Simulation summary

When ZnMgO2 (P-4m2) is calculated with LDA (VWN) (remark: doubtful: it includes the strain energy of another functional's geometry), the ΔE_mix vs. F-43m ZnO and F-43m MgO is -13.05 meV atom⁻¹.